Simulation summary

compound; system; theory; rise of the Co (at 15.34 fs) [Å]; rise of the Co (at 31.28 fs) [Å]; rise of the Co (at 43.98 fs) [Å]; rise of the Co (at 57.28 fs) [Å]; rise of the Co (at 74.25 fs) [Å]; rise of the Co (at 93.28 fs) [Å]
clean (0001) surface of cobalt; recoil ejection of Co from the surface, single trajectory, 8.514 eV given to the Co atom on top of the slab (9 Co-Co bonds to the surface), directed 50° off the outward normal along a random unobstructed azimuth, 0.63 nm² lateral cell, 0 K; r2SCAN molecular dynamics; 0.51; 1.06; 1.53; 2.01; 2.54; 3.03